Simulation summary

| formula | symmetry | system | functional | remark | result |
|---|---|---|---|---|---|
| trigonal WMo3SeTe7 | P3m1, No. 156 | neutral Te vacancy (site 1 of 7), 36 atoms/cell | optB86b-vdW | - | theoretical occupied-unoccupied gap 0.157 eV |
| rock-salt scandium nitride | Fm-3m, No. 225 | substitutional C on the N site, on 1 of 16 sublattice sites | PBEsol | doubtful: the moment doesn't fit the electron count, so bands are partly filled on this k-mesh | theoretical occupied-unoccupied gap 0.000 eV |
| monoclinic Ca2AuN | P2_1/m, No. 11 | neutral O interstitial defect, 32 atoms/cell | r2SCAN | - | theoretical occupied-unoccupied gap 0.000 eV |
| triclinic Al5PAs4 | P1, No. 1 | neutral As interstitial, 30 atoms/cell | HSE06 | - | theoretical occupied-unoccupied gap 0.734 eV; net spin magnetization integrated over the cell 1 μB; largest single-site spin moment (m_max) 0.301 μB |
| monoclinic In5P3As2 | Cm, No. 8 | - | optB86b-vdW | - | theoretical occupied-unoccupied gap 0.077 eV |
| tetragonal Ga2SbAs | P-4m2, No. 115 | neutral Sb-on-As antisite defect, 32 atoms/cell | PBEsol | - | theoretical occupied-unoccupied gap 0.033 eV |
| Ga4PAs3 | R3m | neutral Ga interstitial, 32-atom cell | PBE | - | theoretical occupied-unoccupied gap 0.000 eV |
| rhombohedral GeSe | R3m | neutral Ge-on-Se antisite, 32-atom cell | LDA | - | theoretical occupied-unoccupied gap 0.000 eV |
| rhombohedral TiSn3S7Te | R3m, No. 160 | - | PBEsol | - | theoretical occupied-unoccupied gap 0.046 eV |
| tetragonal YScPt2Bi2 | P-4m2, No. 115 | substitutional Sb on the Bi site (site 2 of 2), on 1 of 8 sublattice sites | PBE | - | theoretical occupied-unoccupied gap 0.000 eV |
| InGaN2 | P3m1 | - | WC | - | theoretical occupied-unoccupied gap 0.159 eV |
| tetragonal KCdSb | P4/nmm, No. 129 | neutral Sb-on-Cd antisite defect, 24 atoms/cell | PBEsol | - | theoretical occupied-unoccupied gap 0.000 eV |
| TiSiO4 | P2 | Sb substituting for Ti (site 2 of 2), 1 in 6 | r2SCAN0 | - | theoretical occupied-unoccupied gap 3.009 eV; net spin magnetization integrated over the cell 1 μB; largest single-site spin moment (m_max) 0.172 μB |
| trigonal GaAl2PAs2 | P3m1, No. 156 | neutral As-on-Ga antisite defect, 24 atoms/cell | PBE+D3(BJ) | - | theoretical occupied-unoccupied gap 0.000 eV |
| monoclinic InGa5N6 | Pm, No. 6 | neutral Ga vacancy (site 2 of 5), 24 atoms/cell | PBE | - | theoretical occupied-unoccupied gap 0.000 eV |
| rhombohedral SrCaSTe | R3m, No. 160 | neutral S vacancy, 28 atoms/cell | PBE0@PBE | - | theoretical occupied-unoccupied gap 1.414 eV |
| monoclinic Sn3Ge4Si3 | Cm, No. 8 | - | LDA | - | theoretical occupied-unoccupied gap 0.000 eV |
| trigonal In3GaP2As2 | P3m1, No. 156 | neutral As vacancy (next to 1 Ga and 3 In), 32 atoms/cell | r2SCAN | - | theoretical occupied-unoccupied gap 0.000 eV |
| rhombohedral CdBe4S3Se2 | R3m, No. 160 | neutral Be-on-S antisite defect (site 1 of 3), 40 atoms/cell | PBEsol | - | theoretical occupied-unoccupied gap 0.000 eV |
| rhombohedral Bi2Se3 | R-3m | Cl substituting for Se (6-fold site), 16.7% Cl | PBE+D3(BJ) | - | theoretical occupied-unoccupied gap 0.000 eV |
| cubic CrReO4 | P-43m, No. 215 | substitutional Bi on the Cr site, on 1 of 8 sublattice sites | PBEsol | doubtful: the moment doesn't fit the electron count, so bands are partly filled on this k-mesh | theoretical occupied-unoccupied gap 0.000 eV |
| monoclinic In4GaP4As | Cm, No. 8 | - | PBE | - | theoretical occupied-unoccupied gap 0.000 eV |
| monoclinic Si4C2SnGe | Pm, No. 6 | substitutional Bi on the Ge site, on 1 of 4 sublattice sites | HSEsol | doubtful: the k-mesh, or the interpolation on it, may be too coarse | theoretical occupied-unoccupied gap 0.000 eV; net spin magnetization integrated over the cell 0.253 μB; largest single-site spin moment (m_max) 0.056 μB |
| Cd2Zn3O5 | Cm | N substituting for O (site 2 of 5), 1 in 15 | PBE | - | theoretical occupied-unoccupied gap 0.000 eV |